* InSb4Te7 (P-3m1): r2SCAN+rVV10 enthalpy of formation -0.2 eV/atom
* TiFe48Sn15 (Fmm2): DFT-r2SCAN enthalpy of formation 0.1 eV/atom
* cubic SrF2 (Fm-3m): r2SCAN0 enthalpy of formation -4.3 eV/atom; vs lab value: formation enthalpy -290.9 kcal/mol, or -4.205 eV/atom (CaF2 type, 298 K)
* CsCl-type VTc: DFT-r2SCAN enthalpy of formation -0.5 eV/atom
* In₂₄OsAs₇Te₂₄ (Cm): r2SCAN+rVV10 enthalpy of formation -0.3 eV/atom
* ScNi₄Sn (F4̄3m): DFT-r2SCAN enthalpy of formation -0.4 eV/atom
* ScRuZn₂ (Fm3̄m): DFT-r2SCAN enthalpy of formation -0.3 eV/atom
* Ca₃Bi₂Sb (P6₃/mcm): r2SCAN+rVV10 enthalpy of formation -1.0 eV/atom
* Dy₃Y₂S₇ (C2/m): DFT-r2SCAN enthalpy of formation -2.4 eV/atom
* La₂ZnSnO₆ (P2₁/c): DFT-HSE06 enthalpy of formation -2.6 eV/atom
* Be2SnGeAs4 (I-4): DFT-r2SCAN enthalpy of formation -0.2 eV/atom
* Cu₁₆Hg₆InGe₈SbS₃₂ (Cm), non-spin-polarized: r2SCANh enthalpy of formation -0.4 eV/atom
* Gd₇Sc₈OsO₁₆ (R3m): DFT-r2SCAN enthalpy of formation -2.8 eV/atom
* Na₂Sn₂Se₃ (I2₁3): DFT-r2SCAN enthalpy of formation -0.8 eV/atom
* K₈SrPb₃Cl₁₆ (C2/m): r2SCAN+rVV10 enthalpy of formation -2.1 eV/atom
* NdRh₃B₂ (P6/mmm): r2SCAN+rVV10 enthalpy of formation -0.7 eV/atom
* HfGeTe₄ (Cmc2₁): vdW-DF-cx enthalpy of formation -0.5 eV/atom
* AgCuZnSnTe4 (I-4): DFT-r2SCAN enthalpy of formation -0.3 eV/atom
* La₃Cu₂In₃ (Cmcm): r2SCAN+rVV10 enthalpy of formation -0.5 eV/atom
* Zn12W11O44(SO4) (C2): r2SCANh enthalpy of formation -2.1 eV/atom
* Li₂SrSiO₄ (P3₁21): DFT-HSE06 enthalpy of formation -2.8 eV/atom
* YScZn (P4/nmm): DFT-r2SCAN enthalpy of formation -0.2 eV/atom